At the transition-state theory on optB88-vdW//r²SCAN+rVV10 level, the reaction O-H* + LaCp3 → O-La(C5H5)2* + CpH (LaCp3 = tris(cyclopentadienyl)lanthanum) at a full inhibitor layer of (dimethylamino)trimethylsilane (bound by SiMe3(NMe2) + H* → SiC3H9* + C2H7N; 2.5 per nm²), less one molecule per cell, on OH-terminated amorphous HfO2 (6.7 OH nm⁻²) (1.19 nm² cell, gas at 10 Pa) (remark: not checked against measurements; one patch of a glass that a learned potential made; with estimated vibrations) shows an Arrhenius activation energy referenced to the adsorbed state at 250 °C of 1.03 eV, a log10 of the rate constant from the adsorbed state in s⁻¹ at 250 °C of 3.2, a log10(k_rev/s⁻¹) at 250 °C of 7.6 and a lg of the reactive collision probability at the surface at 250 °C of -1.8.

At the transition-state theory on ωB97M-V//r²SCAN+rVV10 level, the reaction OMe* + RuO4 → RuO4(OMe)* (bound by one of its O in the place of that OMe) on SiO2(101) (α-cristobalite, OCH3 coverage 4.9 nm⁻²) (1.63 nm² cell, gas at 10 Pa) (remark: r2SCAN+rVV10 missed its lab check on sticking probabilities; its electronic state is in doubt; the product can fall back, so it assumes a further step that takes 1 s; with estimated vibrations) shows a base-10 logarithm of the per-site net rate in s⁻¹ at 150 °C, assuming no competing reactions of -25.4, a base-10 logarithm of the per-site net rate in s⁻¹ at 250 °C, assuming no competing reactions of -23.2, a base-10 logarithm of the per-site net rate in s⁻¹ at 350 °C, assuming no competing reactions of -21.6 and a base-10 logarithm of the per-site net rate in s⁻¹ at 450 °C, assuming no competing reactions of -20.5.

According to RPBE//r²SCAN+rVV10, the reaction Ru(EtCp)(NC4H4) → C11H12NRu* + H* (by C-H scission, on the surface's metal atoms; Ru(EtCp)(NC4H4) = (ethylcyclopentadienyl)(pyrrolyl)ruthenium) on clean (100)-oriented TiN surface (1.16 nm² cell) (remark: not checked against measurements) has a reaction energy with the products still adsorbed, referenced to the separated reactants of 1.06 eV.

At the transition-state theory on optB88-vdW//r²SCAN+rVV10 level, the reaction HfCp(NMe2)3 → C11H22HfN3* + H* (by C-H scission; HfCp(NMe2)3 = (cyclopentadienyl)tris(dimethylamido)hafnium) at a full inhibitor layer of (dimethylamino)dimethyl(octyl)silane (bound by SiMe2(nOct)(NMe2) → SiC12H28N* + ½ H2; 1.3 per nm²), less one molecule per cell, on pristine Cu(111) (1.48 nm² cell, gas at 10 Pa) (remark: not checked against measurements; assumes that the H is carried off; with estimated vibrations) shows a base-10 logarithm of the per-site net rate in s⁻¹ at 150 °C, assuming no competing reactions of 4.1, a base-10 logarithm of the per-site net rate in s⁻¹ at 250 °C, assuming no competing reactions of 4.1 and a base-10 logarithm of the per-site net rate in s⁻¹ at 350 °C, assuming no competing reactions of 4.0.